Q: What does DFT-LDA give for the (11-20) surface of Si3CGe2 (P3m1) (7.3 Å film)?
A: The density of states N(E) averaged over approximately E_F ± 0.2 eV is 0.232 states/eV per atom.

Task: estimate the GGA-PBEsol result for the (010) surface of TiNbSi4 (Amm2) (3.5 Å film).
Answer: density of states N(E) averaged over approximately E_F ± 0.2 eV 0.986 states/eV per atom

Task: estimate the GGA-PBEsol result for the (010) CoFeB surface (Ima2) (film 7.5 angstroms in thickness).
Answer: density of states N(E) averaged over approximately E_F ± 0.2 eV 0.849 states/eV per atom, spin polarization near the Fermi level -43.99 % and highest spin magnetic moment among all atomic sites 2.588 Bohr magnetons

Task: estimate the r²SCAN result for MnP-type IrSi (Pnma).
Answer: density of states N(E) averaged over approximately E_F ± 0.2 eV 0.368 states/eV per atom

Q: What does GGA-PBE give for TaWN2 (Imm2)?
A: The density of states N(E) averaged over approximately E_F ± 0.2 eV is 0.353 states/eV per atom and the mean Fermi velocity ⟨v_F⟩ is 5.374 10⁵ m/s.

Task: estimate the GGA-PBE result for the (110) surface of MgZrRuGa (F-43m) (9.1 Å film).
Answer: density of states N(E) averaged over approximately E_F ± 0.2 eV 0.673 states/eV per atom

Q: What does DFT-LDA give for a (001) film of AuCu5 (about 13 Å thick ({111} on the underlying cubic axes), with Ni for the outermost Cu)?
A: The density of states N(E) averaged over approximately E_F ± 0.2 eV is 1.026 states/eV per atom, the spin polarization near the Fermi level is -60.17 % and the highest spin magnetic moment among all atomic sites is 0.519 Bohr magnetons.

Task: estimate the r²SCAN result for the (100) surface of gamma''-Ni3Nb (I4/mmm) (5.5 Å film).
Answer: density of states N(E) averaged over approximately E_F ± 0.2 eV 1.160 states/eV per atom

Q: What does vdW-DF give for a (0001)-cut slab of In₃Ni₂ (about 10 Å thick, with aluminum in place of the outermost indium)?
A: The density of states N(E) averaged over approximately E_F ± 0.2 eV is 0.345 states/eV per atom.

Task: estimate the GGA-PBE result for PdPtSi₂ (Pmn2₁).
Answer: density of states N(E) averaged over approximately E_F ± 0.2 eV 0.254 states/eV per atom

Task: estimate the GGA-PBE result for AuCoGeSi (Pmn2₁).
Answer: density of states N(E) averaged over approximately E_F ± 0.2 eV 0.379 states/eV per atom

Task: estimate the DFT-LDA result for the (0001) Ru surface (film 8.6 angstroms in thickness).
Answer: density of states N(E) averaged over approximately E_F ± 0.2 eV 1.171 states/eV per atom

Q: What does WC give for the (001) surface of HfZr2N3 (I4/mmm) (20.6 Å film)?
A: The density of states N(E) averaged over approximately E_F ± 0.2 eV is 0.350 states/eV per atom.

Task: estimate the r²SCAN+D4 result for the (10-10) surface of hcp Sr (P63/mmc) (14.5 Å film).
Answer: density of states N(E) averaged over approximately E_F ± 0.2 eV 1.376 states/eV per atom

Task: estimate the GGA-PBE result for the (100) surface of orthorhombic TiNiSi (Pnma) (9.2 Å film).
Answer: density of states N(E) averaged over approximately E_F ± 0.2 eV 0.703 states/eV per atom

Q: What does GGA-PBEsol give for the (112̄0) WHfN₂ surface (P6̄m2) (film 4.4 angstroms in thickness)?
A: The density of states N(E) averaged over approximately E_F ± 0.2 eV is 0.542 states/eV per atom.

Task: estimate the DFT-LDA result for Mn2SeTe (P4mm).
Answer: density of states N(E) averaged over approximately E_F ± 0.2 eV 0.683 states/eV per atom, mean Fermi velocity ⟨v_F⟩ 2.648 10⁵ m/s, spin polarization near the Fermi level 47.54 % and highest spin magnetic moment among all atomic sites 1.587 Bohr magnetons

Q: What does r²SCAN+rVV10 give for the (010) ordered Hf₀.₅Ti₀.₅Ge surface (Amm2) (film 7.6 angstroms in thickness)?
A: The density of states N(E) averaged over approximately E_F ± 0.2 eV is 0.677 states/eV per atom.

Q: What does DFT-LDA give for MoAs₂ (C2/m)?
A: The density of states N(E) averaged over approximately E_F ± 0.2 eV is 0.373 states/eV per atom.

Task: estimate the GGA-PBE result for the (10-10) surface of Pd2In3 (P-3m1) (12.0 Å film).
Answer: density of states N(E) averaged over approximately E_F ± 0.2 eV 0.396 states/eV per atom

Q: What does r²SCAN give for L11 CuPt (R3̄m)?
A: The density of states N(E) averaged over approximately E_F ± 0.2 eV is 0.394 states/eV per atom and the mean Fermi velocity ⟨v_F⟩ is 7.916 10⁵ m/s.

Q: What does SCC-DFTB (tight binding) give for the (112̄0) hcp Ag surface (P6₃/mmc) (film 4.3 angstroms in thickness)?
A: The density of states N(E) averaged over approximately E_F ± 0.2 eV is 0.385 states/eV per atom.

Task: estimate the GGA-PBE result for the (110) surface of Li2AgCd (F-43m) (6.9 Å film) (remark: doubtful).
Answer: density of states N(E) averaged over approximately E_F ± 0.2 eV 0.449 states/eV per atom

Task: estimate the GGA-PBEsol result for the (110) Sn₄Cu surface (Ccce) (film 8.5 angstroms in thickness) (remark: doubtful).
Answer: density of states N(E) averaged over approximately E_F ± 0.2 eV 0.420 states/eV per atom